Computed values

the Ta–Au pair (neutral atoms, isolated) (lowest state found, V(r)/(Z_1Z_2e²/4πε_0r)) was studied in scalar-relativistic r²SCAN (remark: not checked against measurements), where its ratio of the interatomic potential to the unscreened nuclear Coulomb repulsion at 1 Å equals 0.00366.

an isolated pair of neutral Na and S atoms (lowest electronic state found, the interaction energy over the bare nuclei's repulsion) was studied in scalar-relativistic r²SCAN (remark: not checked against measurements), where its ratio of the interatomic potential to the unscreened nuclear Coulomb repulsion at 0.9 Å equals 0.0223, its ratio of the interatomic potential to the unscreened nuclear Coulomb repulsion at 1 Å equals 0.0163, its ratio of the interatomic potential to the unscreened nuclear Coulomb repulsion at 1.1 Å equals 0.0123, its ratio of the interatomic potential to the unscreened nuclear Coulomb repulsion at 1.2 Å equals 0.00933, its ratio of the interatomic potential to the unscreened nuclear Coulomb repulsion at 1.3 Å equals 0.00706 and its ratio of the interatomic potential to the unscreened nuclear Coulomb repulsion at 1.4 Å equals 0.00517.

the Li–Pb pair (neutral atoms, isolated) (lowest state found, V(r)/(Z_1Z_2e²/4πε_0r)) was studied in scalar-relativistic r²SCAN (remark: not checked against measurements), where its ratio of the interatomic potential to the unscreened nuclear Coulomb repulsion at 0.4 Å equals 0.0900, its ratio of the interatomic potential to the unscreened nuclear Coulomb repulsion at 0.45 Å equals 0.0734, its ratio of the interatomic potential to the unscreened nuclear Coulomb repulsion at 0.5 Å equals 0.0607 and its ratio of the interatomic potential to the unscreened nuclear Coulomb repulsion at 0.6 Å equals 0.0429.

the Re–Pb pair (neutral atoms, isolated) (lowest state found, V(r)/(Z_1Z_2e²/4πε_0r)) was studied in scalar-relativistic r²SCAN (remark: not checked against measurements), where its ratio of the interatomic potential to the unscreened nuclear Coulomb repulsion at 1 Å equals 0.00402 and its ratio of the interatomic potential to the unscreened nuclear Coulomb repulsion at 1.1 Å equals 0.00284.

Within scalar-relativistic r²SCAN, the Sr–Bi pair (neutral atoms, isolated) (lowest state found, V(r)/(Z_1Z_2e²/4πε_0r)) (remark: not checked against measurements; lacks spin-orbit coupling, which matters here) is found to have a ratio of the interatomic potential to the unscreened nuclear Coulomb repulsion at 1.1 Å of 0.00477, a ratio of the interatomic potential to the unscreened nuclear Coulomb repulsion at 1.2 Å of 0.00354, a ratio of the interatomic potential to the unscreened nuclear Coulomb repulsion at 1.3 Å of 0.00266, a ratio of the interatomic potential to the unscreened nuclear Coulomb repulsion at 1.4 Å of 0.00199, a ratio of the interatomic potential to the unscreened nuclear Coulomb repulsion at 1.5 Å of 0.00149 and a ratio of the interatomic potential to the unscreened nuclear Coulomb repulsion at 1.6 Å of 0.00111.

Within scalar-relativistic r²SCAN, the C–Sb pair (neutral atoms, isolated) (lowest state found, V(r)/(Z_1Z_2e²/4πε_0r)) (remark: not checked against measurements) is found to have a ratio of the interatomic potential to the unscreened nuclear Coulomb repulsion at 1.8 Å of -0.00139.

Within scalar-relativistic r²SCAN, the Fe–Ge pair (neutral atoms, isolated) (lowest state found, V(r)/(Z_1Z_2e²/4πε_0r)) (remark: not checked against measurements) is found to have a ratio of the interatomic potential to the unscreened nuclear Coulomb repulsion at 2 Å of -0.000358.

the N–O pair (neutral atoms, isolated) (lowest state found, V(r)/(Z_1Z_2e²/4πε_0r)) was studied in scalar-relativistic r²SCAN (remark: not checked against measurements), where its ratio of the interatomic potential to the unscreened nuclear Coulomb repulsion at 0.25 Å equals 0.268, its ratio of the interatomic potential to the unscreened nuclear Coulomb repulsion at 0.3 Å equals 0.223, its ratio of the interatomic potential to the unscreened nuclear Coulomb repulsion at 0.35 Å equals 0.186, its ratio of the interatomic potential to the unscreened nuclear Coulomb repulsion at 0.4 Å equals 0.151, its ratio of the interatomic potential to the unscreened nuclear Coulomb repulsion at 0.45 Å equals 0.119 and its ratio of the interatomic potential to the unscreened nuclear Coulomb repulsion at 0.5 Å equals 0.0915.

the Xe–Pb pair (neutral atoms, isolated) (lowest state found, V(r)/(Z_1Z_2e²/4πε_0r)) was studied in scalar-relativistic r²SCAN (remark: not checked against measurements; lacks spin-orbit coupling, which matters here), where its ratio of the interatomic potential to the unscreened nuclear Coulomb repulsion at 2 Å equals 0.000314, its ratio of the interatomic potential to the unscreened nuclear Coulomb repulsion at 2.2 Å equals 0.000169, its ratio of the interatomic potential to the unscreened nuclear Coulomb repulsion at 2.4 Å equals 8.53e-05, its ratio of the interatomic potential to the unscreened nuclear Coulomb repulsion at 2.6 Å equals 3.82e-05, its ratio of the interatomic potential to the unscreened nuclear Coulomb repulsion at 2.8 Å equals 1.28e-05 and its ratio of the interatomic potential to the unscreened nuclear Coulomb repulsion at 3 Å equals 8.38e-08.

the He–In pair (neutral atoms, isolated) (lowest state found, V(r)/(Z_1Z_2e²/4πε_0r)) was studied in scalar-relativistic r²SCAN (remark: not checked against measurements), where its ratio of the interatomic potential to the unscreened nuclear Coulomb repulsion at 0.07 Å equals 0.566, its ratio of the interatomic potential to the unscreened nuclear Coulomb repulsion at 0.1 Å equals 0.469, its ratio of the interatomic potential to the unscreened nuclear Coulomb repulsion at 0.125 Å equals 0.404, its ratio of the interatomic potential to the unscreened nuclear Coulomb repulsion at 0.15 Å equals 0.353, its ratio of the interatomic potential to the unscreened nuclear Coulomb repulsion at 0.2 Å equals 0.279 and its ratio of the interatomic potential to the unscreened nuclear Coulomb repulsion at 0.25 Å equals 0.227.

Within scalar-relativistic r²SCAN, an isolated pair of neutral Ne and Hf atoms (lowest electronic state found, the interaction energy over the bare nuclei's repulsion) (remark: not checked against measurements) is found to have a ratio of the interatomic potential to the unscreened nuclear Coulomb repulsion at 0.6 Å of 0.0330 and a ratio of the interatomic potential to the unscreened nuclear Coulomb repulsion at 0.7 Å of 0.0218.

Within scalar-relativistic r²SCAN, the F–Cr pair (neutral atoms, isolated) (lowest state found, V(r)/(Z_1Z_2e²/4πε_0r)) (remark: not checked against measurements) is found to have a ratio of the interatomic potential to the unscreened nuclear Coulomb repulsion at 0.9 Å of 0.0139, a ratio of the interatomic potential to the unscreened nuclear Coulomb repulsion at 1 Å of 0.00929, a ratio of the interatomic potential to the unscreened nuclear Coulomb repulsion at 1.1 Å of 0.00570, a ratio of the interatomic potential to the unscreened nuclear Coulomb repulsion at 1.2 Å of 0.00283, a ratio of the interatomic potential to the unscreened nuclear Coulomb repulsion at 1.3 Å of 0.000732 and a ratio of the interatomic potential to the unscreened nuclear Coulomb repulsion at 1.4 Å of -0.000733.